First-principles data

| Compound | Symmetry | System | Functional | Result |
|---|---|---|---|---|
| orthorhombic ordered Ga₁.₅Al₀.₅NP | Cmm2, no. 35 | (001) plane strained biaxially by +3.6% | GGA-PBEsol | lowest ω_opt(Γ) (< 0 if imaginary) 112.3 cm⁻¹ |
| cubic ReW | Pm-3m, no. 221 | under an applied pressure of 16 GPa | GGA-PBE | unit-cell parameter a 3.099 angstrom; density 20.64 g/cm^3; mean nearest-neighbour distance 2.684 angstrom; minimum nearest-neighbour distance for W 2.684 angstrom |
| tetragonal Pb₂Se₃Zn | I4/mmm, no. 139 | - | GGA-PBE | cell volume per atom 27 A^3/atom |
| trigonal As₂CdSi | P3m1, no. 156 | under an applied pressure of 2 GPa | DFT-LDA | DOS within ~0.2 eV of EF 0.361 states/eV per atom; avg. Fermi velocity vF 4.332 10⁵ m/s |